Calculated properties

| crystal | system | method | remark | log10 of the rate of crossing the barrier in s⁻¹ (from the gas at 1 Torr, per free site, 25 °C) | log10 of the rate of crossing the barrier in s⁻¹ (from the gas at 1 Torr, per free site, 250 °C) | log10 of the rate of crossing the barrier in s⁻¹ (from the gas at 1 Torr, per free site, 600 °C) |
|---|---|---|---|---|---|---|
| amorphous SiO2 with a surface OH density of 4.1 nm⁻² | etch step (*O)2SiF2 + SF4(g) → (*O)SiF3 + *OSF3 (SF4 breaking the Si-O back bond; once the site has reacted with 1 HF), Si site with initial bond lengths Si-F 1.57, 1.58 Å and Si-O 1.59, 1.61 Å, breaking the 1.61 Å bond, 1.45 nm² cell | transition-state theory on RPBE//r2SCAN+rVV10 | r2SCAN+rVV10 missed its lab check on barriers; a higher saddle may lie on the way; a lower path may exist; one patch of a glass that a learned potential made; one site of one small amorphous model; the surface is metastable, as it has a lower form | -20.3 | -11.4 | -6.5 |